Calculated properties

Zr3PdZn2 in P4/mmm
functional: DFT (PBEsol)
bulk elastic modulus: 127 GPa

tetragonal ordered TiPdCuIn₀.₅Al₀.₅ in #115
functional: PET-OMat-S (machine-learned potential)
bulk elastic modulus: 133 GPa

Cs2AgF5 in P4/mmm
functional: hybrid DFT (HSE06)
bulk elastic modulus: 16 GPa

cubic SrPdAg₄ in #216
functional: hybrid DFT (HSE06)
bulk elastic modulus: 68 GPa

tetragonal BaCuPF in #129
functional: hybrid DFT (HSE06)
bulk elastic modulus: 63 GPa

monoclinic PbLaO₂F in #11
functional: SevenNet-0 (machine-learned potential)
bulk elastic modulus: 37 GPa

orthorhombic AgGeNO in #26
functional: DFT (PBEsol)
bulk elastic modulus: 71 GPa

cubic ZrAgIn in #216
functional: hybrid DFT (HSE06)
bulk elastic modulus: 99 GPa